DFT results

Calculations on Rb4HClBr2 (P2/m, No. 10) (-2% uniaxial strain along [001]) with HSE06 (remark: without LO-TO splitting) yield a top zone-centre optical mode of 452 cm^-1.
With PBEsol, we obtain for RbHS (Cmcm, No. 63) (-1% biaxial strain in the (001) plane) an average volume per atom of 24.5 Å³/atom.
With HSE06+D3, we obtain for CuAu-ordered CuAlSe2 (-0.8% uniaxial strain along [110]) a frequency of the lowest Γ-point optical mode (negative values denote imaginary frequencies) of 64.11 cm^-1.
With HSE06, we obtain for Ba2SrV2O8 (R-3m, No. 166) a formation enthalpy of -2.96 eV atom⁻¹.
Calculations on Zn3Se2Te (I-4m2) with Stillinger-Weber (force field) yield a second-order elastic constant C44 of 33.68 GPa, a Poisson's ratio (Voigt–Reuss–Hill average) of 0.316, a longitudinal wave velocity of the polycrystalline aggregate of 4.629 km s⁻¹, a v_t (polycrystal) of 2.401 km s⁻¹ and a Debye temperature (elastic) of 274.6 K.
Calculations on Na2MgSnTe4 (P2/m) with PET-OMAD-S (machine-learned potential) yield a frequency of the lowest Γ-point optical mode (negative values denote imaginary frequencies) of 27.78 cm^-1.
Calculations on Zr4NiPd (I422) with HSE06 yield a frequency of the lowest Γ-point optical mode (negative values denote imaginary frequencies) of 113.3 cm^-1.
With PET-OMat-S (machine-learned potential), we obtain for HfPt2Ag (I4/mmm, No. 139) a frequency of the lowest Γ-point optical mode (negative values denote imaginary frequencies) of 108.1 cm^-1.